{"formula": "side-chain bond scission in cyclo[C(CH(CH2)(CH3))CHCC(CH3)(O)CHCH]* to form cyclo[C(CH(CH2)2)CHCC(CH3)(O)CHCH]* and H* on Ru(10-15)", "xc": "optB88-vdW//rev-vdW-DF2", "remark": "not checked against measurements", "reaction energy for separately adsorbed reactants and products [eV]": 0.10}
{"formula": "low-density a-InGaZnO4 (ρ = 5.53 g/cm³)", "case": "O atom (bonded to 2 Ga and 1 Zn at 1.82 to 1.94 Å), undefected host, quenched structure no. 1", "xc": "HSE06 on r2SCAN geometries", "remark": "such values missed their lab check; a learned potential made the glass", "C_Q(¹⁷O) [MHz]": 4.94}